DFT-LDA gives K2GeF2Cl4 [I4/mmm, #139] (remark: without LO-TO splitting) a highest Γ-point phonon frequency of 588 1/cm.
GGA-PBEsol gives Hf2AuC [R3m] (remark: without LO-TO splitting) a highest Γ-point phonon frequency of 577 1/cm.
DFT-LDA gives Pd2P [Fm-3m, #225] (remark: without LO-TO splitting) a highest Γ-point phonon frequency of 285 1/cm.
rVV10 predicts that AlGa3Se4F4 [P3m1, #156] (in the unit cell of AlGa3S4F4) (remark: without LO-TO splitting) has a highest Γ-point phonon frequency of 780 1/cm.